First-principles data

## monoclinic HfO2 [P21/c], F on O's site next to S on O's site
HSE06 results
remark: a level of F_O–S_O may be missing
binding energy of the complex (energy released on pairing) for (F_O-S_O) (q = +3) formed from F_O (q = +1) + S_O (q = +2): -0.12 eV
binding energy of the complex (energy released on pairing) for (F_O-S_O) (q = +1) formed from F_O (q = +1) + S_O (q = 0): 0.29 eV
binding energy of the complex (energy released on pairing) for (F_O-S_O) (q = -1) formed from F_O (q = 0) + S_O (q = -1): 0.72 eV